Computed values

Zr2AsTe (P63/mmc, no. 194); r²SCAN; shortest Zr–As distance 2.66 Å; shortest Zr–Te distance 3.03 Å
Ca3Pd3Cu2 (Cmcm, no. 63); r²SCAN; shortest Pd–Cu distance 2.51 Å; shortest Ca–Cu distance 3.01 Å; shortest Ca–Pd distance 3.01 Å
IrNb3S6 (P6322); r²SCAN; shortest Ir–S distance 2.40 Å; shortest Nb–S distance 2.46 Å
NiPtSe4 (P2/m, no. 10); r²SCAN+rVV10; shortest Ni–Se distance 2.40 Å; shortest Pt–Se distance 2.49 Å
RbNaPa2S5 (I4/mcm, no. 140); r²SCAN+rVV10; shortest Na–S distance 2.60 Å; shortest Pa–S distance 2.69 Å; shortest Rb–S distance 3.56 Å
CuAsO2 (C2, no. 5); r²SCAN; shortest As–O distance 1.71 Å; shortest Cu–O distance 2.01 Å
Bi2CdGeO6 (Pbcn, no. 60); r²SCAN; shortest Ge–O distance 1.75 Å; shortest Bi–O distance 2.15 Å; shortest Cd–O distance 2.22 Å
Cr2CoB2 (Immm, no. 71); r²SCAN; distance between nearest boron atoms 1.74 Å; shortest Co–B distance 2.00 Å; shortest Cr–B distance 2.19 Å
MoPd6Ga (P4/mmm, no. 123); r²SCAN; shortest Mo–Pd distance 2.74 Å; distance between nearest palladium atoms 2.74 Å; shortest Pd–Ga distance 2.76 Å
Sc3GaN (Cmcm, no. 63); r²SCAN; shortest Sc–N distance 2.23 Å; shortest Sc–Ga distance 2.87 Å
LaNiIrAs2 (P4/nmm, no. 129); r²SCAN; shortest Ir–As distance 2.45 Å; shortest Ni–As distance 2.46 Å; shortest La–Ni distance 3.20 Å
CoRhSi (Cmcm, no. 63); r²SCAN; distance between nearest cobalt atoms 2.37 Å; shortest Co–Si distance 2.38 Å; shortest Rh–Si distance 2.44 Å